When one impact of a neutral 50 eV Ar atom on Si(111):H (one H per top Si atom) after exchange of 5.2 H per nm² for F (incident along the surface normal, aim point 0.1 Å from the topmost Si, trajectory 0.10 Å from H (1.5 Å above the top) and 0.10 Å from a top Si, T = 0 K) is calculated with r²SCAN+rVV10 on r²SCAN geometries (remark: not checked against measurements; one trajectory, not a mean), the ΔE from the pre-impact slab and free projectile to the relaxed slab and everything that left it, at rest is 9.84 eV. We ran r²SCAN+rVV10 on the reaction P-O + H2S → P-SH + H-O of one molecule with one P-O bond in BPSG (Si28B6P4O75 model, Si:B:P = 14:3:2) (unreacted molecule beside a typical bond of length 1.56 Å, where the P under attack has 4 O neighbors and the departing O has 1 P and 1 Si, at 134° to the bond) (remark: the glass is a bond-switching model) and found that its atoms-in-molecules (AIM) charge on the P undergoing attack is 3.77 e, its Bader charge on the leaving O atom is -1.60 e, its Bader effective charge of the S atom originating from the molecule is -0.06 e and its transferred-H Bader charge is 0.09 e. We ran PBEsol ΔSCF on r²SCAN+rVV10 geometries on a surface Rh atom (bonded to 9 Rh, and to P of the adsorbate; 0.1 Å above the adsorbate-free surface's top heavy atom) beside intact adsorbed PCl3 on adsorbate-free Rh (111) facet (surface concentration Γ = 1.01 nm⁻²) (remark: its lab check passed, but had no case like this; at best metastable, as a reacted form is lower) and found that its Rh 3d5/2 core-level binding energy (CLBE, Fermi-level reference, aligned to one measured peak) is 307.39 eV and its Rh 3d5/2 chemical shift referenced to the substrate's own Rh 3d5/2 line is 0.17 eV. When Cl-doped 2H-MoSe2 (P63/mmc, 6.25% of Se sites substituted, 2.0×10²¹ cm⁻³) (bulk van der Waals crystal, ordered neutral dopants, lattice fixed at undoped-host r2SCAN+rVV10 values, 3m site, without spin-orbit coupling) is calculated with r²SCAN on r²SCAN+rVV10 geometries (remark: not checked against measurements; another form is close in energy, and other methods may prefer it), the undoped-host energy of the conduction valley 0.25 of the way from K toward H, measured from the CBM is 0.179 eV, the Δ(E_valley − E_CBM) on doping for the conduction valley at fraction 0.25 from K toward H is 0.104 eV, the valence-band maximum minus the K valence-valley energy, undoped host is 0.323 eV and the doping-induced change in the energy separation between the valence band maximum and the valence valley at K is -0.032 eV. We ran r²SCAN on HSE06 geometries on a Ti–Sr defect pair (Ti_Hf–Sr_Hf) in ZrHfO4 in No. 7 (polar orthorhombic phase, Hf and Zr in alternate (001) planes, charge -1, spin 1/2, about C1 symmetry, nucleus: Sr with 8 O at 2.33 to 3.02 Å, part of the defect, 2.33 Å from the atom with the most spin) (remark: this charge is never the stable one) and found that its atomic spin population (Voronoi partitioning) is 0.021 electrons. When a Ga atom (bonded to 4 O at 1.81 to 1.96 Å) (the higher in coupling of 2 such) in a-GaZnO (Ga:Zn = 2:1) (defect-free, melt-quenched sample 4) is calculated with HSE06 on r²SCAN geometries (remark: such values missed their lab check; a learned potential made the glass), the C_Q(⁷¹Ga) is 26.5 MHz. When Si on Al's site next to a vacancy of O in theta-Al2O3 in C2/m (charge -1, at a 3-fold site of O, C1 symmetry) is calculated with RPBE at r²SCAN's lattice, the average Si–O bond length over 2 bonds to the defect Si is 1.747 Å. When the reaction N-H* + N-Ti(OiPr)3* → (N)2Ti(OiPr)2* + iPrOH (later ligand exchange; following N-H* + Ti(OiPr)4 → N-Ti(OiPr)3* + iPrOH; the grafted Ti is bonded to one NH of the surface) on β-Si3N4(0001) with 6.0 NH2 and 6.0 NH per nm² (1.50 nm² cell) is calculated with r²SCAN+rVV10, the position of the slab's highest filled level on the vacuum scale prior to the reaction step is -4.33 eV, the slab ε_LUMO referenced to the vacuum level (before reaction) is -1.66 eV and the change in outward electric dipole moment per cell on forming the activated complex from the unreacted surface is -0.12 e Å.